Calculated properties

Q: What does transition-state theory on r²SCAN+rVV10 give for the reaction SiH3Me → SiH2Me* + H* (opening one of the surface's Si-O bonds; SiH3Me = methylsilane) on dehydrated amorphous SiO$_{2}$ with 1.4 free OH groups per nm² and strained, exposed Si atoms (1.45 nm² surface unit cell, gas-phase pressure of 10 Pa) (remark: this method missed its lab check on sticking probabilities; one patch of a glass that a learned potential made; the slab has a lower form)?
A: The k$_{B}$ T² d ln k/dT for the reaction from the adsorbed state at 250 °C is 0.25 eV, the log10 of the prefactor of the reaction from the adsorbed state in s⁻¹ at 250 °C is 10.8, the log k (base 10, k in s⁻¹) for the surface reaction from the adsorbed state at 250 °C is 8.4, the log10 of the backward rate constant (s⁻¹) at 250 °C is -2.5 and the base-10 logarithm of the per-site forward rate in s⁻¹ at 250 °C, assuming no reverse reaction is 0.7.

Task: estimate the transition-state theory on optB88-vdW//r²SCAN+rVV10 result for the reaction Hf(MeCp)2Me(OMe) → C14H19HfO* + H* (by C-H scission; Hf(MeCp)2Me(OMe) = methoxo(methyl)bis(methylcyclopentadienyl)hafnium) at a full inhibitor layer of acetylacetone (enol) (bound by Hacac → C5H7O2* + ½ H2; 2.5 per nm²), less one molecule per cell, on Ru (0001), bare (1.57 nm² surface unit cell, gas-phase pressure of 10 Pa) (remark: not checked against measurements; with estimated vibrations).
Answer: k$_{B}$ T² d ln k/dT for the reaction from the adsorbed state at 250 °C 1.01 eV, log k (base 10, k in s⁻¹) for the surface reaction from the adsorbed state at 250 °C 0.7, log10 of the backward rate constant (s⁻¹) at 250 °C 7.8 and log10 of the reactive sticking coefficient at 250 °C -6.9

Task: estimate the transition-state theory on ωB97M-V//r²SCAN+rVV10 result for the reaction C5H7O2* + H2O → Hacac + OH* at a full inhibitor layer of acetylacetone (enol) (bound by Hacac + OH* → C5H7O2* + H2O; 3.0 per nm²) on hydroxylated monoclinic ZrO$_{2}$($\bar{1}$11) with 4.5 bridging OH nm⁻² (1.33 nm² surface unit cell, gas-phase pressure of 10 Pa) (remark: r2SCAN+rVV10 missed its lab check on layers' densities and losses; an upper limit).
Answer: k$_{B}$ T² d ln k/dT for the reaction from the adsorbed state at 250 °C 1.57 eV, log k (base 10, k in s⁻¹) for the surface reaction from the adsorbed state at 250 °C -2.7 and log10 of the reactive sticking coefficient at 250 °C -12.4

Q: What does transition-state theory on r²SCAN+rVV10 give for the reaction MoO2Cl2 → MoO2Cl* + Cl* on clean NiAl(110) surface (0.92 nm² surface unit cell, gas-phase pressure of 10 Pa) (remark: this method missed its lab check on sticking probabilities; a higher saddle may lie on the way; a structure isn't fully relaxed)?
A: The k$_{B}$ T² d ln k/dT for the reaction from the adsorbed state at 250 °C is 0.15 eV, the log10 of the prefactor of the reaction from the adsorbed state in s⁻¹ at 250 °C is 13.0, the log k (base 10, k in s⁻¹) for the surface reaction from the adsorbed state at 250 °C is 11.6 and the base-10 logarithm of the per-site forward rate in s⁻¹ at 250 °C, assuming no reverse reaction is 4.2.

Q: What does transition-state theory on rev-vdW-DF2//r²SCAN+rVV10 give for the reaction Ru(tmm)(CO)3 → Ru(tmm)(CO)2* + CO (Ru(tmm)(CO)3 = tricarbonyl(trimethylenemethane)ruthenium) at a full inhibitor layer of acetylacetone (enol) (bound by Hacac + OH* → C5H7O2* + H2O; 2.0 per nm²), less one molecule per cell, on a-TiO$_{2}$ slab with 4.1 surface OH per nm² (1.46 nm² surface unit cell, gas-phase pressure of 10 Pa) (remark: not checked against measurements; from a constrained structure, not a true saddle; one patch of a glass that a learned potential made; with estimated vibrations)?
A: The k$_{B}$ T² d ln k/dT for the reaction from the adsorbed state at 250 °C is 1.75 eV, the log k (base 10, k in s⁻¹) for the surface reaction from the adsorbed state at 250 °C is -4.1, the log10 of the backward rate constant (s⁻¹) at 250 °C is 6.8 and the log10 of the reactive sticking coefficient at 250 °C is -16.8.

Q: What does transition-state theory on rev-vdW-DF2//r²SCAN+rVV10 give for the reaction O-H* + AlMe3 → O-AlMe2* + CH4 (AlMe3 = trimethylaluminium) on a-HfO$_{2}$ slab with 6.7 surface OH per nm² (1.19 nm² surface unit cell, gas-phase pressure of 10 Pa) (remark: this method missed its lab check on sticking probabilities; one patch of a glass that a learned potential made)?
A: The k$_{B}$ T² d ln k/dT for the reaction from the adsorbed state at 250 °C is 0.12 eV, the log k (base 10, k in s⁻¹) for the surface reaction from the adsorbed state at 250 °C is 12.0, the log10 of the backward rate constant (s⁻¹) at 250 °C is -6.6 and the log10 of the reactive sticking coefficient at 250 °C is 0.0.

Task: estimate the transition-state theory on HSE06-D3(BJ)//r²SCAN+rVV10 result for the reaction HfCl4 → HfCl3* + Cl* at a full inhibitor layer of ethanol (bound by EtOH + OH* → C2H5O* + H2O; 5.6 per nm²), less one molecule per cell, on Cu$_{2}$O(100) with a bridging OH density of 5.6 nm⁻², as a model of the native oxide on Cu (1.43 nm² surface unit cell, gas-phase pressure of 10 Pa) (remark: not checked against measurements; a higher saddle may lie on the way; with estimated vibrations).
Answer: k$_{B}$ T² d ln k/dT for the reaction from the adsorbed state at 250 °C 0.31 eV, log k (base 10, k in s⁻¹) for the surface reaction from the adsorbed state at 250 °C 9.9 and base-10 logarithm of the per-site forward rate in s⁻¹ at 250 °C, assuming no reverse reaction 4.1

Q: What does transition-state theory on HSE06-D3(BJ)//r²SCAN+rVV10 give for the reaction RuCpEt(CO)2 → RuC9H10O2* (in which the surface's Si-N bond parts; RuCpEt(CO)2 = dicarbonyl(cyclopentadienyl)(ethyl)ruthenium) at a full inhibitor layer of acetic acid (bound by AcOH + NH2* → C2H3O2* + NH3; 4.3 per nm²), less one molecule per cell, on amorphous Si$_{3}$N$_{4}$ surface with 4.3 NH$_{2}$ nm⁻² and 4.3 NH nm⁻² (1.16 nm² surface unit cell, gas-phase pressure of 10 Pa) (remark: not checked against measurements; its edge-sharing tetrahedra may be unusually reactive; one patch of a glass that a learned potential made; the slab has a lower form; with estimated vibrations)?
A: The k$_{B}$ T² d ln k/dT for the reaction from the adsorbed state at 250 °C is 1.38 eV, the log k (base 10, k in s⁻¹) for the surface reaction from the adsorbed state at 250 °C is -2.2, the log10 of the backward rate constant (s⁻¹) at 250 °C is -0.7 and the base-10 logarithm of the per-site forward rate in s⁻¹ at 250 °C, assuming no reverse reaction is -8.8.

Q: What does transition-state theory on ωB97M-V//r²SCAN+rVV10 give for the reaction MoO2Cl2 → MoO2Cl* + Cl* at a full inhibitor layer of aniline (bound by aniline → aniline*; 0.9 per nm²) on F-terminated amorphous Al$_{2}$O$_{3}$ (7.2 F nm⁻²) (1.11 nm² surface unit cell, gas-phase pressure of 10 Pa) (remark: not checked against measurements; from a constrained structure, not a true saddle; one patch of a glass that a learned potential made; the constraint may raise the top; the slab has a lower form; with estimated vibrations)?
A: The k$_{B}$ T² d ln k/dT for the reaction from the adsorbed state at 400 °C is 0.52 eV, the log k (base 10, k in s⁻¹) for the surface reaction from the adsorbed state at 400 °C is 9.3 and the base-10 logarithm of the per-site forward rate in s⁻¹ at 400 °C, assuming no reverse reaction is 2.8.

Task: estimate the transition-state theory on rev-vdW-DF2//r²SCAN+rVV10 result for the reaction OH* + BuSH → SBu* + H2O (BuSH = butanethiol) on TiN(111) with θ(O) = 1 at the next N sites and θ(H) = 1/3 on top of the O (0.93 nm² surface unit cell, gas-phase pressure of 10 Pa) (remark: this method missed its lab check on sticking probabilities).
Answer: k$_{B}$ T² d ln k/dT for the reaction from the adsorbed state at 250 °C 2.95 eV, log k (base 10, k in s⁻¹) for the surface reaction from the adsorbed state at 250 °C -16.3, log10 of the backward rate constant (s⁻¹) at 250 °C -9.2 and log10 of the reactive sticking coefficient at 250 °C -27.3

Q: What does transition-state theory on r²SCAN+rVV10 give for the reaction HfCp2Cl2 → HfC10H8Cl* + H* + H* + Cl* (in which further bonds part too; HfCp2Cl2 = dichlorobis(cyclopentadienyl)hafnium) on bare W(110) (1.13 nm² cell, gas at 10 Pa) (remark: this method missed its lab check on sticking probabilities; other bonds change too; the adsorbed molecule has a nearly broken bond; the saddle covers only part of the step; the saddle may be that of another motion; with estimated vibrations)?
A: The k$_{B}$ T² d ln k/dT for the reaction from the adsorbed state at 250 °C is 0.06 eV, the log10 of the prefactor of the reaction from the adsorbed state in s⁻¹ at 250 °C is 13.1 and the log k (base 10, k in s⁻¹) for the surface reaction from the adsorbed state at 250 °C is 12.6.

Task: estimate the transition-state theory on optB88-vdW//r²SCAN+rVV10 result for the reaction aniline → NHPh* + H* (by N-H scission, opening one of the surface's Si-Si bonds) on OH/H-terminated Si(100)-(2×1) (one of each per dimer, all OH on the same side of the dimer row) (1.18 nm² surface unit cell, gas-phase pressure of 10 Pa) (remark: r2SCAN+rVV10 missed its lab check on sticking probabilities; the saddle covers only part of the step).
Answer: k$_{B}$ T² d ln k/dT for the reaction from the adsorbed state at 250 °C 1.26 eV, log k (base 10, k in s⁻¹) for the surface reaction from the adsorbed state at 250 °C 0.8, log10 of the backward rate constant (s⁻¹) at 250 °C -0.6 and base-10 logarithm of the per-site forward rate in s⁻¹ at 250 °C, assuming no reverse reaction -5.3

Q: What does transition-state theory on rev-vdW-DF2//r²SCAN+rVV10 give for the reaction HfCl4 → HfCl3* + Cl* at a full inhibitor layer of pyridine (bound by pyridine → C5H4N* + ½ H2; 4.7 per nm²) on Cu (111), bare (1.48 nm² surface unit cell, gas-phase pressure of 10 Pa) (remark: not checked against measurements; the inhibitors move aside, over an unknown barrier; with estimated vibrations)?
A: The k$_{B}$ T² d ln k/dT for the reaction from the adsorbed state at 250 °C is 1.16 eV, the log k (base 10, k in s⁻¹) for the surface reaction from the adsorbed state at 250 °C is 1.6, the log10 of the backward rate constant (s⁻¹) at 250 °C is 10.7 and the base-10 logarithm of the per-site forward rate in s⁻¹ at 250 °C, assuming no reverse reaction is -8.5.

Task: estimate the transition-state theory on rev-vdW-DF2//r²SCAN+rVV10 result for the reaction nPrCOOH → C4H7O* + O* + H* (in which further bonds part too; nPrCOOH = butanoic acid) on Mo (110), bare (1.12 nm² surface unit cell, gas-phase pressure of 10 Pa) (remark: this method missed its lab check on sticking probabilities).
Answer: k$_{B}$ T² d ln k/dT for the reaction from the adsorbed state at 250 °C 0.28 eV, log k (base 10, k in s⁻¹) for the surface reaction from the adsorbed state at 250 °C 9.8 and log10 of the reactive sticking coefficient at 250 °C 0.0

Task: estimate the transition-state theory on optB88-vdW//r²SCAN+rVV10 result for the reaction OH* + AcOH → OAc* + H2O (AcOH = acetic acid) on a-Ta$_{2}$O$_{5}$ slab with 4.7 surface OH per nm² (1.27 nm² surface unit cell, gas-phase pressure of 10 Pa) (remark: r2SCAN+rVV10 missed its lab check on sticking probabilities; an approximate top, which may be no true saddle; one patch of a glass that a learned potential made; the slab has a lower form; with estimated vibrations).
Answer: k$_{B}$ T² d ln k/dT for the reaction from the adsorbed state at 250 °C 0.33 eV, log k (base 10, k in s⁻¹) for the surface reaction from the adsorbed state at 250 °C 9.2, log10 of the backward rate constant (s⁻¹) at 250 °C 12.6 and log10 of the reactive sticking coefficient at 250 °C 0.0

Task: estimate the transition-state theory on HSE06-D3(BJ)//r²SCAN+rVV10 result for the reaction Mo(PhEt)2 → Mo(PhEt)* + PhEt (Mo(PhEt)2 = bis(ethylbenzene)molybdenum) on AlN(0001) with θ(NH$_{2}$) = 0.75 and θ(NH$_{3}$) = 0.25 per top-layer Al atom (1.00 nm² surface unit cell, gas-phase pressure of 10 Pa) (remark: r2SCAN+rVV10 missed its lab check on sticking probabilities; a lower path may exist; from a constrained structure, not a true saddle; the polar slab has an unscreened field; with estimated vibrations).
Answer: k$_{B}$ T² d ln k/dT for the reaction from the adsorbed state at 250 °C 1.53 eV and log k (base 10, k in s⁻¹) for the surface reaction from the adsorbed state at 250 °C -3.7